compound, system, method, remark, result
hydrogen-terminated silicon (111) with one Si-H bond per top-layer atom, "etch step (*Si)GeH(OH)2 + HCl(g) → *SiH + GeHCl(OH)2(g) (HCl breaking the last Ge-Si back bond), 1.15 nm² cell", rev-vdW-DF2//r2SCAN+rVV10, not checked against measurements, "adsorption energy before reaction (negative if bound) -0.38 eV; reaction energy (from the separated reactants to the separated products) -0.22 eV; reaction energy (from the separated reactants to the adsorbed products, before desorption) -0.46 eV; desorption energy of the gaseous product 0.23 eV"
hydroxylated (101) face of α-cristobalite (SiO₂) bearing 4.9 Q³ silanols per nm², "etch step (*O)2SiF2 + COF2(g) → (*O)SiF3 + *OCOF (COF2 breaking the Si-O back bond; once the site has reacted with 1 HF), 1.63 nm² cell", HSE06-D3(BJ)//r2SCAN+rVV10 with a CCSD(T) cluster correction, not checked against measurements, adsorption energy before reaction (negative if bound) -0.40 eV; reaction energy (from the separated reactants to the product) -0.18 eV